DFT results

VK2Br6 [Fm-3m] (without spin polarization) was studied in mBEEF, where its calculated E_g equals 0.00 eV. Within HSE, ferroelectric perovskite TiCdO3 [Pna21] is found to have a calculated E_g of 3.98 eV. Measurements on TiCdO3 (phase not stated) find a band gap of 2.8 eV. Ga4Al2AsSb5 [C2] (+1% biaxial strain in the (001) plane) was studied in HSE, where its calculated E_g equals 0.99 eV. ZrMoSeTe3 [P3m1] (shear strain of +0.75% between the [11-20] and [0001] directions) was studied in r²SCAN, where its calculated E_g equals 0.00 eV. Within LDA (VWN), VLuNO [P4/mmm] (remark: doubtful: the gap is so narrow that the bands may be crossed or inverted) is found to have a calculated E_g of 0.08 eV. Within M11, AlKSTe [I212121] is found to have a calculated E_g of 8.24 eV. Within HSE, chalcopyrite AlAgTe2 ((100) biaxial strain, ε = +3%) is found to have a calculated E_g of 1.95 eV. Experimentally, unstrained AlAgTe2 (chalcopyrite, I-42d) has a band gap of 2.27 eV (300 K). Within HSEsol, ZnAuI3 [C2/m] (at the lattice parameters of InZnI3) (remark: doubtful: a control may not isolate what it is meant to, or may not be quite as described) is found to have a calculated E_g of 3.20 eV. Within r²SCAN+SOC, C6H6Cl6FeO9Ru2 [P-1] (pressurized to 1.5 GPa) is found to have a calculated E_g of 1.15 eV. AlTlCs2Cl6 [Fm-3m] was studied in DD-PBE0, where its calculated E_g equals 6.01 eV. Within GW (G0W0@PBE), Al6GaSb4As3 [R3m] is found to have a calculated E_g of 1.02 eV. Al7MgSr2 [P-4m2] was studied in HSE, where its calculated E_g equals 0.00 eV. Within HSE, Cu3RuNb2 [P63/mmc] (at the lattice parameters of Nb2RuAl3) is found to have a calculated E_g of 0.00 eV. Within mBEEF, GaYAg2GeO6 [C2] (pressurized to 6 GPa) is found to have a calculated E_g of 1.84 eV. Lu4AgLi3Se8 [P-3m1] was studied in HSE, where its calculated E_g equals 2.22 eV. Within HSE, SnK2SeTe [P21/m] (+2.25% strain along [010], no Poisson relaxation) is found to have a calculated E_g of 1.22 eV.